DFT results

Tl(HF)2(AsF6) (space group C2/m) was studied in HSE06, where its calculated band gap Eg equals 6.3 eV.
Within r2SCAN+rVV10, Sr4BiSe2 (space group Cmcm, orthorhombic) is found to have a mean Bader charge on strontium atoms of 1.37 e, a mean Bader charge on bismuth atoms of -2.04 e and a mean Bader charge on selenium atoms of -1.56 e.
Within r2SCAN, RuIr2Ga3 (space group Cmmm, orthorhombic) is found to have a volume per atom of 14 Å3/atom.
CoZn3 (space group I4/mmm) was studied in r2SCAN (remark: With all its spins parallel, the crystal lies 2.2 meV per spin above this order in r2SCAN, which is far less than in the model. So its spins don't follow the model, and none of these values can be relied on), where its mean Co spin magnetic moment including the spin polarization it induces equals 1.14 μB.
Zr3Cu4Sn4 (space group Immm, orthorhombic) was studied in r2SCAN, where its number of electrons in occupied 4d states per Zr atom equals 3.2, its centroid of the occupied Zr 4d PDOS (EF = 0) equals -2.28 eV, its number of electrons in occupied 3d states per Cu atom equals 9.7, its centroid of the occupied Cu 3d PDOS (EF = 0) equals -3.80 eV, its number of electrons in occupied 5s states per Sn atom equals 1.4 and its centroid of the occupied Sn 5s PDOS (EF = 0) equals -8.60 eV.
Within r2SCAN+rVV10, Cd4ZnSe5 (space group R3m) is found to have an n-type DOS effective mass of 0.10 m_e, a Nc at 300 K of 8.2e+17 per cm³, an energy difference between the first and second conduction bands of 1.06 eV, a hole effective mass mp* of 0.84 m_e, a m*_DOS,h of 1.6 m_e and a VB effective density of states at 300 K of 5.1e+19 per cm³.
Within r2SCAN, LiLa2Pt4Ge3 (space group P-4m2, tetragonal) is found to have a principal EFG component Vzz at the Li site of 0.12 ×10²¹ V/m², a ηQ(Li) of 0.00, a magnitude of the Li quadrupole coupling constant of 0.112 MHz, a highest Li NQR frequency of 0.056 MHz, a principal EFG component Vzz at the La site of -5.48 ×10²¹ V/m² and a ηQ(La) of 0.04.
Within r2SCAN, ordered Ga0.875Al0.125As (space group F-43m, cubic) is found to have a B/G ratio of 1.54, a longitudinal speed of sound of 5.17 km/s, a shear wave velocity of 3.05 km/s, a mean sound velocity vm of 3.38 km/s, a Debye temperature TD of 355 K and an amorphous limit of the lattice thermal conductivity of 0.78 W/(m·K).
Within r2SCAN, V5Ir4Pd (space group P4/mmm, tetragonal) is found to have a number of electrons in occupied 3d states per V atom of 3.9, a centroid of the occupied V 3d PDOS (EF = 0) of -2.02 eV, a number of electrons in occupied 5d states per Ir atom of 7.9, a centroid of the occupied Ir 5d PDOS (EF = 0) of -3.58 eV, a number of electrons in occupied 4d states per Pd atom of 9.2 and a centroid of the occupied Pd 4d PDOS (EF = 0) of -3.82 eV.
Within r2SCAN, ZrCuSiAs-type LaZnAsO is found to have a conduction-band effective mass parallel to the ab plane of 0.18 m_e and an electron effective mass me* along the c direction of 1.2 m_e.
NbTeS4 (space group P-1, triclinic) was studied in r2SCAN+rVV10 shifted to the HSE06 gap, where its calculated absorption onset relative to the band gap equals 0.20 eV, its photon energy at which the direct absorption coefficient reaches 10 μm⁻¹ equals 1.40 eV, its optical absorption coefficient for vertical transitions at a wavelength of 589 nm equals 16 per μm and its ideal solar cell efficiency for a 0.5 μm thick absorber with direct absorption only equals 26.5 %.
Within r2SCAN, La3Rh9P2 (space group P-3m1) is found to have a bulk modulus of 162 GPa.
FeTiO3 (space group P1, triclinic) was studied in r2SCAN+U, where its number of electrons in occupied 3d states per Fe atom equals 6.1, its DOS-weighted average of E − E_VBM over occupied Fe 3d states equals -3.47 eV, its number of electrons in occupied 3d states per Ti atom equals 1.9, its DOS-weighted average of E − E_VBM over occupied Ti 3d states equals -4.67 eV, its number of electrons in occupied 2p states per O atom equals 5.0 and its DOS-weighted average of E − E_VBM over occupied O 2p states equals -4.14 eV.
As measured, YNbO4 (C2/c) has a density of 5.52 g/cm³. Within r2SCAN, YNbO4 (space group P2/c) is found to have a modulus of rigidity of 69.9 GPa, an elastic modulus (E) of 183 GPa, a Poisson ratio of 0.31, a density of 5.57 g/cc, a bulk modulus −V(∂P/∂V) of 158 GPa and a universal anisotropy index (5G_V/GR + KV/KR − 6) of 0.29.
Within r2SCAN, CaY2Si2S8 (space group Cc) is found to have a mean Bader charge on calcium atoms of 1.58 e, a mean Bader charge on yttrium atoms of 2.08 e, a mean Bader charge on silicon atoms of 2.73 e and a mean Bader charge on sulfur atoms of -1.40 e.
RbBaRhH6 (space group F-43m, cubic) was studied in HSE06, where its calculated band gap Eg equals 4.2 eV.
Sc5AuZn4 (space group P4/mmm, tetragonal) was studied in r2SCAN, where its mean Bader charge on scandium atoms equals 1.49 e, its mean Bader charge on gold atoms equals -1.79 e and its mean Bader charge on zinc atoms equals -1.41 e.
C16H12N8PdPtS4 (space group C2/m, monoclinic) was studied in r2SCAN+rVV10 shifted to the HSE06 gap, where its long-wavelength refractive index equals 2.02, its high-frequency dielectric constant ε∞ equals 4.06, its real part of the complex refractive index at 589 nm equals 2.26, its long-wavelength birefringence equals 0.418, its birefringence at 589 nm equals 0.612 and its photon energy at which the direct absorption coefficient reaches 1 μm⁻¹ equals 2.30 eV.
Within r2SCAN, SrGe5 (space group Imma, orthorhombic) is found to have a spectral reflectance R(λ) at 450 nm of 63 %, a spectral reflectance R(λ) at 550 nm of 63 %, a spectral reflectance R(λ) at 633 nm of 61 % and a spectral reflectance R(λ) at 650 nm of 61 %.
AgNiSe2 (space group R-3m, rhombohedral) was studied in r2SCAN, where its volume per atom equals 21 Å3/atom.
AgCu3F7 (space group P-1, triclinic) was studied in r2SCAN shifted to the HSE06 gap, where its index of refraction at 27° to the b-axis for a wavelength of 589 nm equals 1.62, its n at 589 nm along the indicatrix axis 18° from the crystallographic c axis equals 1.68 and its refractive index for 589 nm light polarised at an angle of 41° to the a-axis equals 1.78.
MgPuS2 (space group P-3m1, trigonal) was studied in r2SCAN, where its total spin moment (SOC included) equals 1.94 μB per formula unit.
Within r2SCAN, Rh4CuAl3 (space group R-3m, rhombohedral) is found to have a modulus of rigidity of 107 GPa, an elastic modulus (E) of 275 GPa, a Poisson ratio of 0.29, a density of 8.85 g/cc, a bulk modulus −V(∂P/∂V) of 214 GPa and a universal anisotropy index (5G_V/GR + KV/KR − 6) of 0.21.
CuMgScSe3 (space group P21/m, monoclinic) was studied in r2SCAN, where its valence-band separation Ev1 − Ev2 equals 0.30 eV.
Mg3In (space group I4/mmm) was studied in r2SCAN, where its resistivity–mean free path product along the worst axis equals 9.86 ×10⁻¹⁶ Ω m².
BiBO3 (space group R3m) was studied in r2SCAN, where its n-type DOS effective mass equals 1.1 m_e, its Nc at 300 K equals 3e+19 per cm³, its energy difference between the first and second conduction bands equals 2.78 eV, its hole effective mass mp* equals 1.5 m_e, its m*_DOS,h equals 1.8 m_e and its VB effective density of states at 300 K equals 5.9e+19 per cm³.
Mn3Al9Ge (space group P63/mmc, hexagonal) was studied in r2SCAN, where its average Bader volume of Mn equals 19.7 Å3, its average Bader volume of Al equals 12.7 Å3 and its average Bader volume of Ge equals 17.9 Å3.
ErPaN2Se (space group I4mm, tetragonal) was studied in r2SCAN, where its mh (∥ ab) equals 0.58 m_e and its m*h,∥c equals 1.1 m_e.
C14H26N2O10 (space group P1, triclinic) was studied in r2SCAN+rVV10, where its single-crystal elastic constant C11 equals 48.8 GPa, its single-crystal elastic constant C12 equals 8.7 GPa, its single-crystal elastic constant C13 equals 13.3 GPa, its single-crystal elastic constant C22 equals 20.7 GPa, its single-crystal elastic constant C23 equals 12.6 GPa and its single-crystal elastic constant C33 equals 51.3 GPa.
Pt5GaSb (space group P4/mmm, tetragonal) was studied in r2SCAN, where its mean Bader charge on platinum atoms equals -0.39 e, its mean Bader charge on gallium atoms equals 1.03 e and its mean Bader charge on antimony atoms equals 0.91 e.
La8S11 (space group Cmcm, orthorhombic) was studied in r2SCAN+rVV10, where its density of states at the Fermi level equals 0.14 per eV per atom.
Within r2SCAN+rVV10, C16H28N2NiO10S4 (space group P-1) is found to have a valence-band separation Ev1 − Ev2 of 0.02 eV.